{"compound": "Sn3Sb2Se6", "space_group": "P-31m, no. 162", "method": "PBEsol", "energy of formation [eV per atom]": -0.3}
{"compound": "InMnTi2", "space_group": "P4/mmm, no. 123", "method": "HSE06", "remark": "doubtful: it includes the strain energy of another functional's geometry", "energy of formation [eV per atom]": 0.1}
{"compound": "PdMn2Zr3", "space_group": "P4/mmm, no. 123", "method": "r²SCAN", "energy of formation [eV per atom]": -0.2}
{"compound": "In5N3As2", "space_group": "R3m", "method": "r²SCAN", "remark": "doubtful: it includes the strain energy of another functional's geometry", "energy of formation [eV per atom]": 0.0}